Relaxed structures from a DFT study of N on O's site next to Ti on In's site in In2O3 (Ia-3); on the In site with 6 O at a mean 2.19 Å

They can include metastable forms, forms that only their symmetry keeps from distorting, and reference structures, such as a clean host or a free molecule. Many lattices were held, and may come from another functional. Learned potentials proposed many of the starting structures, and made any amorphous part.

A supercell with the defect (63 In, 1 N, 95 O and 1 Ti atoms, charge +1, net moment 1 μB), relaxed in HSE06:
160
Lattice="0 -10.157 -10.157 0 -10.157 10.157 -10.157 0 10.157" pbc="T T T"
In -2.198 -10.157 -7.62
In -0.003 -7.613 -7.278
O -0.971 -11.575 -6.422
O -1.424 -8.814 -6.052
In -2.533 -12.355 -5.078
In -0.003 -10.15 -5.077
O -1.411 -13.893 -4.102
O -3.655 -8.815 -4.107
O -4.101 -11.577 -3.742
O -0.976 -6.498 -3.738
O -1.323 -11.136 -3.649
In -2.196 -15.236 -2.54
In -2.875 -10.158 -2.54
In -2.205 -5.075 -2.537
In -0.01 -17.777 -2.196
In -5.077 -12.694 -2.196
In -0.007 -7.615 -2.201
O -3.735 -14.265 -1.418
O -6.422 -11.126 -1.419
O -1.323 -9.2 -1.419
O -0.978 -13.813 -1.33
O -4.105 -8.728 -1.343
O -0.991 -3.654 -1.347
O -1.425 -16.583 -0.972
O -3.655 -11.497 -0.972
O -1.426 -6.423 -0.974
In -0.003 -15.229 -0.014
In -2.539 -13.037 0.002
In -7.618 -12.352 -0.002
In -5.075 -10.156 -0.002
In -2.526 -7.971 0
In -5.073 -5.077 0.019
In -0.006 -5.078 -0.003
In -2.548 -2.879 0.001
O -3.655 -16.585 0.974
O -1.403 -11.503 0.969
O -6.495 -8.806 0.966
O -3.65 -6.423 0.972
O -1.431 -1.339 0.962
O -0.976 -18.885 1.341
O -6.047 -11.579 1.347
O -0.942 -8.756 1.335
O -4.109 -3.65 1.349
O -1.299 -14.258 1.426
O -4.089 -13.819 1.351
O -8.816 -11.127 1.416
O -3.723 -9.188 1.419
O -6.419 -6.047 1.422
O -1.348 -4.104 1.417
In 0 -12.679 2.204
In -5.067 -7.622 2.194
In -0.002 -2.539 2.19
In -2.876 -15.234 2.541
In -7.274 -10.159 2.535
In -2.188 -10.157 2.539
In -2.878 -5.079 2.544
In -5.078 -12.698 2.887
In -5.087 -2.552 2.875
O -3.749 -0.981 3.635
O -4.106 -16.657 3.738
O -1.343 -16.204 3.654
O -6.421 -14.265 3.676
O -9.183 -13.804 3.733
O -0.972 -11.577 3.743
O -3.731 -11.13 3.659
O -8.814 -9.185 3.654
O -6.048 -8.737 3.73
O -4.106 -6.5 3.736
O -1.339 -6.052 3.652
O -6.418 -4.111 3.662
O -3.663 -13.893 4.117
O -6.503 -11.5 4.117
O -1.424 -8.812 4.102
O -8.738 -6.421 4.102
O -3.653 -3.736 4.109
In -2.541 -17.431 5.079
In -5.08 -15.24 5.088
In -0.003 -15.236 5.074
In -7.617 -13.037 5.083
In -2.545 -12.352 5.085
In -5.067 -10.151 5.067
In -0.012 -10.152 5.088
In -7.61 -7.951 5.062
In -2.536 -7.273 5.076
In -5.07 -5.074 5.084
In -0.001 -5.082 5.067
In -7.616 -2.882 5.073
In -5.073 0.001 5.074
O -1.421 -13.892 6.045
O -6.498 -6.419 6.047
O -6.501 -16.581 6.054
O -8.715 -11.478 6.099
O -3.652 -8.811 6.05
O -4.129 -11.575 6.436
O -9.177 -8.72 6.41
O -0.97 -6.5 6.42
O -6.052 -3.65 6.419
O -6.42 -19.346 6.497
O -3.739 -16.203 6.505
O -8.807 -14.277 6.474
O -6.066 -13.823 6.477
O -1.356 -11.129 6.506
O -6.397 -9.178 6.498
O -3.732 -6.045 6.5
O -8.815 -4.107 6.483
In -5.079 -17.772 7.277
In -10.133 -12.721 7.278
In -0.003 -12.696 7.27
In -5.069 -7.602 7.271
In -7.29 -15.235 7.616
In -2.899 -10.155 7.618
In -7.929 -10.106 7.582
In -7.276 -5.076 7.615
In -5.101 -12.687 7.978
O -8.816 -16.193 8.74
O -3.77 -14.255 8.742
O -1.361 -9.191 8.739
O -8.817 -6.057 8.73
O -6.054 -16.607 8.812
O -6.572 -11.191 8.801
O -4.139 -8.751 8.814
O -6.053 -6.503 8.816
O -9.189 -1.419 8.807
N -9.065 -11.827 8.988
O -8.743 -18.959 9.189
O -3.725 -11.499 9.202
O -8.718 -8.839 9.161
O -6.498 -3.737 9.187
O -6.566 -13.803 9.31
In -7.617 -17.423 10.157
Ti -7.587 -12.441 10.213
In -10.118 -10.177 10.161
In -5.123 -10.157 10.155
In -0.003 -10.156 10.154
In -2.552 -7.97 10.155
In -7.618 -7.274 10.155
In -5.077 -5.08 10.158
O -8.625 -13.804 11.037
O -6.517 -8.844 11.138
O -8.737 -3.738 11.124
O -6.177 -11.709 11.39
O -9.182 -16.606 11.502
O -9.183 -6.505 11.491
O -8.757 -11.196 11.577
O -3.759 -9.208 11.572
O -6.42 -6.061 11.58
In -5.077 -7.621 12.359
In -7.944 -15.243 12.706
In -7.3 -10.161 12.707
In -7.96 -5.078 12.696
In -10.155 -7.619 13.036
O -9.173 -13.826 13.846
O -8.825 -9.19 13.817
O -6.055 -8.744 13.888
O -6.494 -11.504 14.222
O -8.733 -6.424 14.257
In -7.62 -7.963 15.237
O -8.735 -11.502 16.194
O -9.188 -8.738 16.583
In -7.962 -10.157 17.774
